According to r²SCAN, PaReAl₂ in No. 11 has a formation energy from the elements of -0.4 eV atom⁻¹. At the r²SCAN+rVV10 level, ordered CrTeBr₀.₅Cl₀.₅ in No. 25 shows a formation energy from the elements of -0.8 eV atom⁻¹. At the r²SCAN level, CaNiPdAs₂ in No. 119 shows a formation energy from the elements of -0.7 eV atom⁻¹. At the r²SCAN level, TlAg₂MnS₄ in No. 121 shows a formation energy from the elements of -0.3 eV atom⁻¹. According to r²SCAN, Ti2VCo3 in P-3m1 has a formation energy from the elements of -0.3 eV atom⁻¹. At the r²SCAN+U level, Fr₂PuO₂Cl₄ in No. 12 shows a formation energy from the elements of -2.3 eV atom⁻¹. At the r²SCAN level, Pd₂Pt₄Sn in No. 1 shows a formation energy from the elements of -0.2 eV atom⁻¹. According to r²SCAN, Zr₄Al₁₁Ge in No. 47 has a formation energy from the elements of -0.5 eV atom⁻¹. According to r²SCAN, Ba2MnIr3O12 in R-3m has a formation energy from the elements of -1.6 eV atom⁻¹. At the r²SCAN level, La₂Ir₃AuSn₄ in No. 115 shows a formation energy from the elements of -0.7 eV atom⁻¹. According to r²SCAN+rVV10, La₆Al₃Se₁₄ in No. 143 has a formation energy from the elements of -1.9 eV atom⁻¹. At the r²SCAN+U+rVV10 level, K₃Mn₂GeCl₉ in No. 164 shows a formation energy from the elements of -1.7 eV atom⁻¹. At the r²SCAN level, ZrMnAl₂ in No. 63 shows a formation energy from the elements of -0.4 eV atom⁻¹. At the r²SCAN level, Li₂AsHS₄ in No. 31 shows a formation energy from the elements of -0.6 eV atom⁻¹. According to r²SCAN+rVV10, LaCeSbBr₂ in No. 156 has a formation energy from the elements of -1.8 eV atom⁻¹. At the r²SCAN level, CrMn₆Co₅ in No. 65 shows a formation energy from the elements of -0.2 eV atom⁻¹. According to r²SCAN, CsCl-type GdAg in Pm-3m has a formation energy from the elements of -0.3 eV atom⁻¹. At the r²SCAN+rVV10 level, C₃H₁₀BF₄N in No. 11 shows a formation energy from the elements of -1.0 eV atom⁻¹. At the r²SCAN+rVV10 level, Rb₃U₂HfTe₆ in No. 12 shows a formation energy from the elements of -1.2 eV atom⁻¹. According to r²SCAN, NiPdCuAl in No. 216 has a formation energy from the elements of -0.5 eV atom⁻¹. At the r²SCAN+rVV10 level, RaSr4Cl10 in R-3m shows a formation energy from the elements of -2.9 eV atom⁻¹. According to r²SCAN+rVV10, NpGe₂F₈ in No. 12 has a formation energy from the elements of -3.0 eV atom⁻¹. At the r²SCAN+U level, MgCoMnF₆ in No. 163 shows a formation energy from the elements of -3.0 eV atom⁻¹. According to r²SCAN, Sr3VN3 in P63/m has a formation energy from the elements of -1.1 eV atom⁻¹.